When Mg2Al2Se5 (space group P-3m1, trigonal) is calculated with r²SCAN+D3(BJ), the mean atomic volume is 22.9 A^3/atom.
When Pb2ZrSnO6 (space group Pmm2, orthorhombic) (+2% biaxial strain in the (001) plane, other dimensions held) is calculated with PBEsol, the electron band mass is 0.37 m0.
We ran HSE06 on Cs2TlRhF6 (space group Fm-3m) and found that its enthalpy of formation is -2.35 eV/atom.
We ran HSE12 on NaSr2Ca2B3N6 (space group Fmmm, orthorhombic) and found that its computed direct band gap is 4.352 eV and its orientationally averaged effective hole mass (harmonic average) is 0.752 m0.
When CuGaOSe (space group P3m1, trigonal) (at 5 GPa) is calculated with HSE03, the computed direct band gap is 0.706 eV.
We ran B1WC on CsScMnI6 (space group P312) and found that its largest atomic spin magnetic moment is 4.460 Bohr magnetons.
When Mg2ZnAl (space group P63/mmc) is calculated with SOGGA, the computed band-gap energy is 0.00 eV.
We ran LDA on NbRe2S4Se2 (space group P3m1, trigonal) (remark: doubtful: it includes the strain energy of another functional's geometry) and found that its enthalpy of formation is -0.57 eV/atom.
We ran LDA on NbVBr6 (space group Fm-3m, cubic) and found that its net spin moment is 0.27 μB per atom.
When Pb2CaB6O12 (space group R-3) is calculated with HSE06+BSE, the binding energy of the first direct exciton is 1.012 eV, the excitation energy of the lowest-lying bright excitonic state is 5.108 eV, the onset energy of strong light absorption (abs. coeff. 10/μm) is 4.901 eV, the reflectivity at 589 nm is 9.939 % and the 589 nm refractive index is 1.921.
We ran HSE06 on MgAlInSiO6 (space group R3, rhombohedral) and found that its enthalpy of formation is -2.61 eV/atom.
When TaIr2Co (space group Amm2, orthorhombic) is calculated with vdW-DF2 (remark: doubtful: it includes the strain energy of another functional's geometry), the enthalpy of formation is -0.39 eV/atom.
We ran WC on Li2CaNb2O7 (space group I4/mmm, tetragonal) and found that its orientationally averaged effective hole mass (harmonic average) is 1.633 m0.
When YGaO3 (space group Pm-3m, cubic) is calculated with MACE-MPA-0 (machine-learned potential), the compression modulus is 189 GPa.
We ran r2SCAN on NiCu3Al (space group I4mm) (at 5 GPa) and found that its density of electronic states g(E) within roughly 0.2 eV on either side of the Fermi level is 0.408 states/eV per atom.
When TiNi2Ga (space group P4/mmm) is calculated with HSE06, the lowest zone-centre optic mode frequency (negative when imaginary) is 139.1 cm^-1.